At the optPBE-vdW level, a neutral missing tin atom (v_Sn) in SnTi2Zn (P4/mmm) (32-atom cell) shows a density of states within about 0.4 eV of the Fermi level of 0.942 states/eV per atom.
According to PBEsol, the (100) surface of Hf2ScSi2 (P4/mbm) (3.5 Å film) has a work function of 3.67 eV.
According to r2SCAN, the (001) surface of Mn2Zn5 (C2/c) (10.2 Å film) (remark: not the ground state) has a work function of 3.88 eV.
According to r2SCAN, neutral antisite rhodium on the ruthenium sublattice (Rh_Ru) (site 2 of 4) in Al2RhRu2Ta (P4mm) (48-atom cell) has a density of states within about 0.4 eV of the Fermi level of 0.528 states/eV per atom.